Calculated properties

Within rVV10, C12H6N2O2S2 [P21/c] (at 4 GPa) (remark: doubtful) is found to have an electron effective mass of 1.67 m0.

Ge1 O4 Sc2 [R-3m] was studied in r²SCAN, where its electron effective mass equals 0.63 m0.

Within rev-vdW-DF2, Mo2 O8 Zr1 [P-3m1] (-2% [11-20] uniaxial strain) (remark: doubtful) is found to have an electron effective mass of 0.87 m0.

Within r²SCAN, Ag1 Al1 Mg1 Se3 [Cm] is found to have an electron effective mass of 0.19 m0.

monoclinic Sc2O3 was studied in GGA-PBEsol, where its electron effective mass equals 1.62 m0.

Within LAK, Cs2 Cu1 F6 Rh1 [Fm-3m] is found to have an electron effective mass of 1.38 m0.

Within GGA-PBEsol, cubic ScPb2TaO6 [Fm-3m] (at 12 GPa) is found to have an electron effective mass of 0.25 m0.

Within MS0, Au1 Bi1 Cs3 Rb2 Sb1 [R3m] is found to have an electron effective mass of 0.21 m0.

Cs1 F6 Li1 Zr1 [P312] (-3% equibiaxial strain in (0001)) was studied in HSE, where its electron effective mass equals 0.65 m0.

Mg1 Se4 Zn3 [Cm] was studied in r²SCAN+D4, where its electron effective mass equals 0.14 m0.

Within r²SCAN, Ba1 I2 Mg1 S2 Sr1 [Cmcm] is found to have an electron effective mass of 0.45 m0.

Within r²SCAN+D3(BJ), C1 S2 [P42/mnm] (remark: doubtful) is found to have an electron effective mass of 1.51 m0.

Bi1 Ca2 Nb1 O6 [C2/m] (-1% [010] uniaxial strain) was studied in GGA-PBEsol, where its electron effective mass equals 0.47 m0.

Within r²SCAN+rVV10, C14H10 [P21] (at 3 GPa) (remark: doubtful) is found to have an electron effective mass of 2.17 m0.

Ca1 O8 S2 Sr1 [R-3] was studied in LAK, where its electron effective mass equals 0.48 m0.

C2 In4 S1 Se1 [I-4] was studied in optB88-vdW, where its electron effective mass equals 0.03 m0.

Within rMS-RPBEl, C6H8Al2O4 [P-1] (+2% uniaxial strain along [001], other dimensions held) is found to have an electron effective mass of 0.86 m0.

Within r²SCAN, Pb4S2SeTe [R-3m] (R-3m order with 20% unlike pairs) is found to have an electron effective mass of 0.24 m0.

Mg1 O3 Ti1 [P4mm] was studied in rev-vdW-DF2 (remark: doubtful), where its electron effective mass equals 1.01 m0.

Within GGA-PBEsol, C12H12Cl4N2Ni [P-1] (on the lattice of C12H12Cl4N2Pd) is found to have an electron effective mass of 1.01 m0.

Ge1 Hg1 Li2 S2 Se2 [Fmm2] was studied in r²SCAN, where its electron effective mass equals 0.19 m0.

Within GGA-PBEsol, Li1 Te2 Tl1 [I-42d] is found to have an electron effective mass of 0.14 m0.

Within r²SCAN+D3(BJ), Ge1 Hg3 O4 [P1] (+1.5% equibiaxial strain in (100)) is found to have an electron effective mass of 0.60 m0.

Within sX-LDA, C5H7Br2N5 [Pnma] is found to have an electron effective mass of 2.28 m0.